Calculated properties

Task: estimate the rev-vdW-DF2 result for an ordered monolayer of the sulfonic acid C10H5F17O3S (R-SO3H → RSO3* + ½ H2, R = 1H,1H,2H,2H-perfluorodecyl) on clean aluminum (111) surface (2.9 molecules per square nanometre, with 1 in the computational cell).
Answer: count of tail torsion angles in the gauche state 0 per cell, number of adsorbate–surface bonds averaged over the molecules 2 per molecule and average length of the bonds between the molecule's oxygen and surface aluminum 1.96 Å

Q: What does rev-vdW-DF2 give for an ordered monolayer of the thiol C12H26S (R-SH → RS* + ½ H2, R = dodecyl) on pristine NiAl(110) (4.33 molecules per square nanometre, with 1 in the computational cell)?
A: The count of tail torsion angles in the gauche state is 0 per cell, the number of adsorbate–surface bonds averaged over the molecules is 2 per molecule, the adsorbate–surface S–Ni bond length is 2.27 Å and the adsorbate–surface S–Al bond length is 2.36 Å.

Task: estimate the rev-vdW-DF2 result for an ordered monolayer of the carboxylic acid C12H24O2 (R-COOH → RCOO* + H*, R = undecyl, H* on a surface anion) on bare (1̄11) surface of the monoclinic polymorph of ZrO₂ (2.25 molecules per square nanometre, with 1 in the computational cell).
Answer: count of tail torsion angles in the gauche state 0 per cell, number of adsorbate–surface bonds averaged over the molecules 2 per molecule and average length of the bonds between the molecule's oxygen and surface zirconium 2.21 Å

Task: estimate the rev-vdW-DF2 result for an ordered monolayer of the amine C4H11N (R-NH2 → RNH2*, R = butyl) on bare tetragonal SrTiO3(001), TiO2-ended (4.95 molecules per square nanometre, with 3 in the computational cell).
Answer: count of tail torsion angles in the gauche state 0 per cell, number of adsorbate–surface bonds averaged over the molecules 1 per molecule and average length of the bonds between the molecule's nitrogen and surface titanium 2.29 Å

Q: What does rev-vdW-DF2 give for an ordered monolayer of the aminosilane C8H21NSi (O-H* + R-SiMe2(NMe2) → O-SiMe2R* + HNMe2, R = butyl) on hydroxylated rutile SnO2(110), with 4.7 terminal OH and 4.7 bridging OH per nm² (3.11 molecules per square nanometre, with 2 in the computational cell) (remark: sensitive to the slab's thickness)?
A: The count of tail torsion angles in the gauche state is 0 per cell, the number of adsorbate–surface bonds averaged over the molecules is 1 per molecule and the average length of the bonds between the molecule's silicon and surface oxygen is 1.72 Å.